Simulation summary

When K on Zr's site in monoclinic ZrO2 (P21/c) is calculated with DFT-HSE06, the lowest stable charge state is -3 e.
We ran DFT-HSE06 on Mo on the Si site (MoSi) in 4H-SiC (at the 2a Wyckoff position with 4 C nearest neighbours, average distance 1.88 Å) (remark: a charge may not be stable) and found that its lowest stable charge state is -1 e.
When substitutional O (OGe) in Ge-I is calculated with DD-RSH-CAM (remark: a charge may not be stable; a further charge may be stable; this method missed its lab check), the lowest stable charge state is -2 e.
We ran r2SCAN with HSE06 band edges on a Pd interstitial defect (Pd(i)) in bixbyite Y2O3 (remark: a further charge may be stable; a lower state may be missing; a charge may not be stable; the carriers may be the host's own) and found that its lowest stable charge state is -3 e.